First-principles data

rev-vdW-DF2 gives Ge2SSe (Pmc21) (-1.5% biaxial strain in the (001) plane) an atomic volume of 22 Å3/atom.